Q: What does DFT (r2SCAN) give for TiMn₂As (#63)?
A: The formation energy is -0.54 eV/atom.